Mg2FeRh3 [P4/mmm, tetragonal] by r2SCAN meta-GGA -> minimum iron–rhodium bond distance d_min 2.58 Å, minimum magnesium–rhodium bond distance d_min 2.65 Å